{"formula": "gas-phase ion-pair formation e⁻ + SiMe2(NH2) → SiMe2⁺ + NH2⁻ + e⁻", "xc": "ωB97M-V//ωB97X-D3(BJ)", "remark": "not checked against measurements", "thermochemical threshold energy at 0 K [eV]": 10.40}
{"formula": "gas-phase dissociative ionization e⁻ + LuMe3 → LuMe2⁺ + CH3 + 2 e⁻", "xc": "PBE0-D3(BJ)//ωB97X-D3(BJ)", "remark": "not checked against measurements", "thermochemical threshold energy at 0 K [eV]": 8.66}
{"formula": "gas-phase electron-impact dissociative ionization e + AgCl(N2) → AgCl⁺ + N2 + 2e", "xc": "CCSD(T)//ωB97X-D3(BJ)", "remark": "not checked against measurements", "thermochemical threshold energy at 0 K [eV]": 10.47}
{"formula": "the gas-phase dissociative electron attachment e⁻ + AsH2(NMe2) → AsH(NMe2)⁻ + H", "xc": "PBE0-D3(BJ)//ωB97X-D3(BJ)", "remark": "not checked against measurements", "thermochemical threshold energy at 0 K [eV]": 1.90}
{"formula": "dissociative ionization of gas-phase GeF3I by electron impact to give GeF3⁺ + I + 2e⁻", "xc": "PBE0-D3(BJ)//ωB97X-D3(BJ)", "remark": "not checked against measurements", "thermochemical threshold energy at 0 K [eV]": 12.88}
{"formula": "gas-phase electron-impact dissociative ionization e + AlCl2(NCO) → AlCl2⁺ + NCO + 2e", "xc": "ωB97M-V//ωB97X-D3(BJ)", "remark": "not checked against measurements", "thermochemical threshold energy at 0 K [eV]": 12.94}
{"formula": "dissociative ionization of gas-phase CHFClI by electron impact to give CHFCl⁺ + I + 2e⁻", "xc": "r²SCAN-D4//ωB97X-D3(BJ)", "thermochemical threshold energy at 0 K [eV]": 10.46}
{"formula": "dissociative attachment process e + HfCl2(OH)2 → Cl⁻ + HfCl(OH)2 in the gas phase", "xc": "B2GP-PLYP-D3(BJ)//ωB97X-D3(BJ)", "remark": "not checked against measurements", "thermochemical threshold energy at 0 K [eV]": 1.83}